Formula  Symmetry  Method  Bulk modulus [GPa]
Ba$_2$InSbO$_6$  P4/mmm, No. 123  GGA-PBEsol  134